LDA predicts that rocksalt CaS (ε_biax = +1.5% in the (001) plane, all other strains zero) (remark: doubtful) has a CBM effective mass of 0.40 mₑ.
PW91 predicts that ZnSe (keeping the ZnS lattice) has a CBM effective mass of 0.12 mₑ. Experiment gives unstrained ZnSe (cubic, F-43m) an electron mass of 0.16 m_e.
optB86b-vdW gives zincblende Si0.5Ge0.5 (at p = 0.5 GPa) a CBM effective mass of 0.27 mₑ.
PBE gives rocksalt CaTe a CBM effective mass of 0.34 mₑ.
PW91 predicts that ScInGaN3 (space group P3m1) has a CBM effective mass of 0.37 mₑ.
rSCAN predicts that Li3As (space group Fm-3m) (keeping the Li3Sb lattice) has a CBM effective mass of 0.37 mₑ.
r2SCAN gives hexagonal La2O2S ((0001)-plane biaxial strain: +3%) a CBM effective mass of 0.99 mₑ.
LDA predicts that rocksalt SrTe ((110)-plane biaxial strain: -1.2%) (remark: doubtful) has a CBM effective mass of 0.29 mₑ.
WC predicts that fluorite CdF2 has a CBM effective mass of 0.37 mₑ. In experiments on CdF2 (Fm-3m), the electron mass is 0.4 m_e.
GLLB-SC gives ordered CdS0.5Se0.5 (space group P-4m2) (+2% uniaxial strain parallel to [001]) a CBM effective mass of 0.13 mₑ.
PBEsol predicts that Al3AsSb2 (space group P3m1) ([0001] axis strained by +3%, remaining dimensions unchanged) (remark: doubtful: the gap is so narrow that the bands may be inverted) has a CBM effective mass of 0.07 mₑ.
PBEsol predicts that HfSiC2 (space group R3m) ([0001] axis strained by +2%, remaining dimensions unchanged) (remark: doubtful) has a CBM effective mass of 0.63 mₑ.
MS2 predicts that Mg2ZnO3 (space group I4/mmm) has a CBM effective mass of 0.29 mₑ.
mBJ gives SiC (space group P3m1) (at p = 5 GPa) a CBM effective mass of 0.39 mₑ. When SiC (α, P63mc) at ambient pressure is measured, the electron mass is 0.6 m_e (averaged effective mass).
rSCAN predicts that ordered Sc0.5Ga0.5N (space group R3m) has a CBM effective mass of 0.23 mₑ.
revPBE+D3(BJ) gives ZnO (space group F-43m) (at 12 GPa) a CBM effective mass of 0.16 mₑ. As measured, ZnO (P63mc) at ambient pressure has an electron mass of 0.24 m_e (298 K).
GLLB-SC gives c-BAs a CBM effective mass of 0.29 mₑ.
r²SCAN+D4 predicts that ZnSiN2 (space group R3m) ((0001)-plane biaxial strain: -1.5%) has a CBM effective mass of 0.27 mₑ.
PBEsol gives Cs2AgBiCl6 double perovskite (space group Fm-3m) (at 2 GPa) a CBM effective mass of 0.37 mₑ.
PW91 gives CsBrF6 (space group R-3) (remark: doubtful) a CBM effective mass of 4.12 mₑ.
PBE predicts that AlN (at p = 3 GPa) has a CBM effective mass of 0.30 mₑ.
SCAN predicts that CsAu3S2 (space group P-3m1) has a CBM effective mass of 0.36 mₑ.
PBE gives ZnTe (+3% uniaxial strain parallel to [111]) a CBM effective mass of 0.09 mₑ. When unstrained ZnTe (cubic (Td), F-43m) is measured, the electron mass is 0.12 m_e (single crystal).
PBEsol predicts that CsAu (space group Pm-3m) has a CBM effective mass of 0.22 mₑ.